Calculated properties

Task: estimate the PBEsol result for polar orthorhombic (Pca21) ZrO2 with La on 6.25% of the cation sites, compensating vacancies on 1.56% of the O sites and uncompensated vacancies on 3.12% of the O sites (stress-free, one quasi-random Zr30La2O61 cell) (remark: not checked against measurements).
Answer: lattice constant a 5.269 Å, lattice constant b 5.075 Å and lattice constant c 5.103 Å

Task: estimate the PBEsol result for Al0.75Sc0.25N, layered hexagonal, buckling suppressed by constraint, La dopant on 4.17% of cation sites (unstressed, disorder represented by a single Al34Sc12La2N48 quasirandom cell) (remark: not checked against measurements).
Answer: lattice constant a 3.449 Å and lattice constant c 4.308 Å

Q: What does r2SCAN+rVV10 give for rutile TiO2 ((111) film at +3% biaxial strain, space group Cc, the ideal rutile cell's axes a ≤ b) (remark: not checked against measurements)?
A: The lattice constant a is 4.682 Å, the lattice constant b is 4.682 Å, the lattice constant c is 2.952 Å, the volume per formula unit is 32.31 Å³ and the largest deviation of a cell angle from 90° is 1.9 degrees.

Q: What does LDA give for Ti-substituted Pca2₁ ZrO2, 3.12% of cation sites (unstressed, disorder represented by a single Zr31TiO64 quasirandom cell) (remark: not checked against measurements)?
A: The lattice constant a is 5.207 Å, the lattice constant b is 5.006 Å and the lattice constant c is 5.023 Å.

Q: What does LDA give for a NaCl-type MgO–BeO superlattice with (111) orientation (4 and 2 cation planes in turn, stress-free, space group Cm, pseudocubic axes a ≤ b ≤ c) (remark: not checked against measurements; the rock-salt cell is partly reconstructed; functionals give different space groups)?
A: The lattice constant a is 3.853 Å, the lattice constant b is 4.196 Å, the lattice constant c is 4.229 Å, the volume per formula unit is 17.05 Å³ and the largest deviation of a cell angle from 90° is 4.0 degrees.

Q: What does LDA give for o-ZrO2 (Pca2₁, polar) with 4.69% of O sites vacant and uncompensated (fully relaxed Zr32O61 supercell) (remark: not checked against measurements)?
A: The lattice constant a is 5.212 Å, the lattice constant b is 5.019 Å and the lattice constant c is 4.996 Å.

Q: What does PBEsol give for a TiO2/SiO2 superlattice (rutile phase, (100) stacking) (2 and 1 cation planes in turn, stress-free, space group Pnnm, the ideal rutile cell's axes) (remark: not checked against measurements)?
A: The lattice constant a is 4.491 Å, the lattice constant b is 4.474 Å, the lattice constant c is 2.849 Å and the volume per formula unit is 28.62 Å³.

Q: What does LDA give for polar orthorhombic (Pca21) Hf0.25Zr0.75O2 with uncompensated vacancies on 3.12% of the O sites (stress-free, one quasi-random Zr24Hf8O62 cell) (remark: not checked against measurements)?
A: The lattice constant a is 5.204 Å, the lattice constant b is 5.008 Å and the lattice constant c is 5.001 Å.